compound; system; theory; remark; Fermi contact term for ⁶⁹Ga [MHz]; Ga-69 dipolar hyperfine constant A_dip (A∥ = A_iso + 2A_dip) [MHz]
GaN; Pd on the Ga site (Pd_Ga), charge 0, spin 3/2, about C3v symmetry, nucleus: Ga with 4 N at 1.93 to 1.95 Å, 3.2 Å from the atom with the most spin, mean of 3 alike; PBEsol on HSE06 geometries; the isotropic part lacks core polarization; -3.58; 1.06
AsGa; complex formed by As on the Ga site and Ga on the As site (As_Ga–Ga_As), charge +1, spin 1/2, about Cs symmetry, nucleus: Ga with 3 Ga at 2.39 to 2.49 Å and 1 As at 2.52 Å, part of the defect and with the most spin; DD-PBE0 on HSE06 geometries; "probably depends on the cell's size; sensitive to the k-mesh; the isotropic part lacks core polarization"; -58.7; 67.4